* TiVGe (No. 25): DFT-PBEsol volume 14.6 Å³ per atom
* Sn3S2Se4 (No. 164): r2SCAN+D3(BJ) energy of formation -0.48 eV per atom
* 2H-YCuO2: DFT-PBEsol mean lattice thermal conductivity at 300 K 16.68 W/(m K), lattice thermal conductivity across the c axis at 300 K 15.34 W/(m K), lattice thermal conductivity along the c axis at 300 K 19.36 W/(m K), mean lattice thermal conductivity at 300 K with a single isotope of each element 16.92 W/(m K)
* CeSn3O8 (No. 221): r2SCAN+rVV10 energy of formation -2.15 eV per atom
* RbNbF3 (No. 221): DFT (r2SCAN) (remark: doubtful: the cells may be in different spin or electronic states, so their differences needn't come from the stated change) density 4.848 g/cm³, mean distance to the nearest neighbour 2.339 Å, lattice constant a 4.320 Å, mean distance from the Nb site to its 6 nearest neighbours 2.160 Å
* Pd4Cu (No. 139): BEEF-vdW (remark: doubtful) density of states within about 0.2 eV of the Fermi level 1.821 states/eV per atom
* AlP (P42/mnm), +1.5% uniaxial strain along [001]: evGW@r2SCAN calculated band gap 2.61 eV [lab value: unstrained AlP (F-43m): band gap 2.5 eV (300 K)]
* LaPtPdIn (No. 160): DFT (r2SCAN) energy of formation -0.94 eV per atom
* ZnSnSb2 (I-42d), -3% uniaxial strain along [110]: DFT (r2SCAN) lowest optical phonon at the zone centre (negative if imaginary) 47.72 cm⁻¹
* YTeBr (No. 59), -1% biaxial strain parallel to (001): rVV10 lowest optical phonon at the zone centre (negative if imaginary) 45.06 cm⁻¹
* SnSiO3 (R-3): DFT-PBEsol volume 13.5 Å³ per atom
* Bi4O7 (No. 2), +3% biaxial strain parallel to (100): DFT (r2SCAN) lowest optical phonon at the zone centre (negative if imaginary) 37.35 cm⁻¹, mean electronic relative permittivity 5.938, long-wavelength refractive index (mean over directions) 2.437